DFT results

ZnLa2O4 [#2], S at the O position (S_O) (site 4 of 4), 1-in-16 replacement | SevenNet-l3i5+D3(BJ) (machine-learned potential) | substitution energy 1.77 eV
Cu2ZnHfS4 [P-42m] | SevenNet-0 (machine-learned potential) | shear modulus (Hill average) 19.31 GPa | Young's modulus (Hill average) 53.10 GPa | elastic constant C11 88.94 GPa | elastic constant C12 66.47 GPa | elastic constant C13 61.49 GPa | elastic constant C33 81.94 GPa
Sn3Pb3S4Se2 [#2], Ga at the Sn position (Ga_Sn) (next to 3 S and 3 Se), 1-in-9 replacement | PBEsol | substitution energy 0.48 eV
Ga2ZnTi5 [#139] | HSE06 | theoretical band gap 0.00 eV